Simulation summary

At the r²SCAN level, the cubic FeGe2 (110) surface [Fm-3m] (FeGe2-terminated, with FeGe2 beneath) shows a change in distance of the outermost Fe atoms from the slab midplane on relaxation of 0.01 Å and a change in distance of the outermost Ge atoms from the slab midplane on relaxation of 0.06 Å.

At the HSE level, the monoclinic Ca2Sn3O8 (001) surface [C2/m] (Ca-terminated, with 2 O beneath, from the bulk band edges) shows an electron affinity (EA) of 2.4 eV.

According to r2SCAN with HSE06 band edges, a vacant Zn site (Va_Zn) in cubic ordered ZnSe0.25S0.75 [P-43m] (at the chemical potential limit most favorable to the defect) (remark: further charges may be stable) has a defect formation enthalpy with the Fermi energy at midgap of 1.28 eV.

At the HSE level, a Ba-on-Bi antisite defect (Ba_Bi) in monoclinic BaBi2B4O10 [P2_1/c] (4e Wyckoff site, (x, y, z) = (0.27, 0.65, 0.63)) (remark: further charges may be stable) shows an ε(+/0) − Ev of 0.36 eV, an Ec − ε(+/0) of 4.34 eV, an ε(0/-) − Ev of 0.70 eV and an Ec − ε(0/-) of 4.00 eV.

At the r2SCAN+rVV10 level, Ag3PdBr8 [R-3m] shows an exfoliation energy normalised by in-plane area of 13.7 meV Å⁻², a per-atom exfoliation energy of 62 meV atom⁻¹, an exfoliation energy from a more stable stacking of 15.8 meV Å⁻² and a Fermi-level DOS of the isolated layer of 0.48 per eV per atom.

According to r²SCAN, the tetragonal TiFe2Pt (111) surface [P4/mmm] (TiFe2Pt-terminated, with TiFe2Pt beneath) has a change in distance of the outermost Ti atoms from the slab midplane on relaxation of 0.10 Å, a change in distance of the outermost Fe atoms from the slab midplane on relaxation of -0.02 Å and a change in distance of the outermost Pt atoms from the slab midplane on relaxation of -0.01 Å.

According to r2SCAN+rVV10, a self-trapped electron in C6H7N3O3 [P212121] has a polaron binding energy of 1.36 eV, a trap level below the conduction band edge of 2.75 eV, a strain energy of the distorted lattice of 1.39 eV and a hopping barrier of 0.68 eV.

At the r2SCAN with HSE06 band edges level, a vacant Mg site (Va_Mg) in olivine-type Mg2SiS4 (Wyckoff 4c, x = 0.23, y = 0.25, z = 0.49) (remark: further charges may be stable) shows a zero-phonon line for electron capture in charge state -1 of 2.64 eV, a Franck–Condon shift for electron capture at charge -1 of 0.45 eV, a mean energy of the phonons coupled to electron capture by a center of charge -1 of 39 meV, a Huang–Rhys factor S (lower bound, electron capture, q = -1) of 11.5, a classical electron capture barrier ΔEb (initial charge -1) of 2.64 eV and a PL peak position for radiative electron capture by the -1 charge state of 2.19 eV.

At the r2SCAN with HSE06 band edges level, a C-for-N substitution (C_N) in α-NaFeO2-type SrHfN2 (remark: further charges may be stable) shows a zero-phonon line for hole capture in charge state -1 of 0.70 eV, a structural relaxation energy after a defect of charge -1 captures a hole of 0.43 eV, a mean phonon energy Eph for capture of a hole by the -1 charge state of 44 meV, a S (Huang–Rhys, lower bound) for h⁺ capture at q = -1 of 9.8 and a classical hole capture barrier (q = -1) of 0.04 eV.

According to r2SCAN with HSE06 band edges, a vacant Cu site (Va_Cu) in orthorhombic Bi4Cu4S9 [Pnma] (Wyckoff position 4c at (0.31, 0.25, 0.66), growth conditions giving the defect its lowest formation energy) (remark: further charges may be stable) has a defect formation enthalpy with the Fermi energy at midgap of 0.10 eV.

According to r²SCAN, the (010) face of forsterite (Mg2SiO4) [Pnma] (terminated by a half-occupied layer of Mg, with O beneath) has a surface formation energy of 1.7 J/m^2.

According to r2SCAN+rVV10 with HSE06 band edges, a vacant Ca site (Va_Ca) in monoclinic C4H4CaO6 [C2/c] (remark: further charges may be stable) has an ε(0/2-) − Ev of 3.01 eV and an Ec − ε(0/2-) of 3.30 eV.